{"formula": "PbTiO3 (0 1 0) surface", "sg": "C2/m", "case": "3.8 Å film", "xc": "r2SCAN+rVV10", "E_vac − E_CBM [eV]": 2.49}
{"formula": "Pd5SnSe", "sg": "P4/mmm", "case": "neutral Pd vacancy (12-fold site), 28-atom cell", "xc": "r2SCAN+rVV10", "electronic density of states near the Fermi level (within about 0.4 eV) [states/eV per atom]": 0.565}
{"formula": "LuCu6O8", "sg": "Fm-3m", "xc": "SevenNet-0 (machine-learned potential)", "Hill-averaged shear modulus G_H [GPa]": 37.26, "E_VRH [GPa]": 102.0, "C11 [GPa]": 173.5, "C12 [GPa]": 108.3, "C44 [GPa]": 40.76, "Voigt-Reuss-Hill Poisson ratio ν_VRH": 0.369}
{"formula": "V3Co7", "sg": "C2/m", "case": "(100) surface, 12.4 Å film", "xc": "GGA-PBEsol", "remark": "doubtful", "electronic density of states near the Fermi level (within about 0.2 eV) [states/eV per atom]": 0.834, "spin polarization around the Fermi energy [%]": -15.76, "maximum local spin moment [μ_B]": 1.003}
{"formula": "In8N3P2As3", "sg": "Pm", "case": "neutral Vac_P (site 2 of 2), 32-atom cell", "xc": "r²SCAN", "remark": "doubtful: the moment doesn't fit the electron count, so bands are partly filled on this k-mesh", "M_tot per cell [μ_B]": 0.664, "maximum local spin moment [μ_B]": 0.038}
{"formula": "Mo6PtGa", "sg": "Pm-3", "case": "neutral Mo_Ga, 32-atom cell", "xc": "r²SCAN", "mean radial shift ⟨Δr⟩ of the defect's first neighbours (negative if inward) [Å]": 0.020, "maximum atomic displacement in the host lattice [Å]": 0.020}
{"formula": "Y3Sc5N8", "sg": "Pm", "case": "neutral Vac_Sc (site 1 of 5), 32-atom cell", "xc": "r2SCAN+D3(BJ)-ATM", "remark": "doubtful: the moment doesn't fit the electron count, so bands are partly filled on this k-mesh", "calculated width of the largest electronic gap close to E_F [eV]": 0.435, "calculated E_gap (HOMO-LUMO) [eV]": 0.000}
{"formula": "CuH6N2Br", "sg": "C2/c", "case": "Te_Br, 16.7% Te", "xc": "MS-B86bl", "M_tot per cell [μ_B]": 0.999, "maximum local spin moment [μ_B]": 0.242}